Compound	Case	Theory	Remark	E_C − E_F at the interface that the polarisation points away from [eV]	Electron Schottky barrier height with polarization pointing toward the interface [eV]	E_F − E_V at the interface that the polarisation points away from [eV]	E_F − E_V at the interface that the polarisation points towards [eV]
orthorhombic (Pca2_1) ZrO2(001) ferroelectric capacitor with W(110) electrodes at zero bias	8 cation planes thick, bcc W strained to fit the film, abrupt single-domain model, polarization counted from cubic fluorite, with 1/2 N added for each outermost cation at its top interface, polarized away from the top interface	HSE06 band edges on the r2SCAN+rVV10 line-up	this method missed its lab check	1.90	2.30	3.66	3.25
a shorted capacitor of polar (Pca21) HfO2 (001) between W(110) electrodes	8 cation planes thick, bcc W strained to fit the film, abrupt single-domain model, polarization counted from cubic fluorite, with 1/2 O removed and 1/2 N added for each outermost cation at its top interface, polarized away from the top interface	LDA on r2SCAN+rVV10 geometries	the same calculation in HSE06 missed its lab check	1.44	1.96	2.88	2.37
orthorhombic (Pca2_1) HfO2(001) ferroelectric capacitor with Mo(110) electrodes at zero bias	8 cation planes thick, bcc Mo strained to fit the film, abrupt single-domain model, polarization counted from cubic fluorite, with 1/2 H added for each outermost cation at its top interface, polarized toward the top interface	LDA on r2SCAN+rVV10 geometries	the same calculation in HSE06 missed its lab check	1.57	1.88	2.74	2.43
short-circuited TiN(111)/Hf0.5Zr0.5O2(001)/TiN(111) capacitor with a polar Pca2_1 film and Ti-terminated electrodes	8 cation planes thick, ordered alloy, rock-salt TiN strained to fit the film, abrupt single-domain model, polarization counted from cubic fluorite, with V in place of all the outermost cations and 1/2 O added for each outermost cation at its top interface, polarized toward the top interface	RPBE on r2SCAN+rVV10 geometries	the same calculation in HSE06 missed its lab check; sensitive to spin	0.92	1.73	3.25	2.44